According to MACE-MPA-0 (machine-learned potential), intermetallic HfNb<sub>3</sub>In<sub>2</sub> [P1, #1] has a V/N of 19.9 Å^3/atom. According to r²SCAN, the (010) surface of IrAsTe [P21/c] (12.3 Å film) has a γ<sub>surf</sub> of 1.27 J m-2.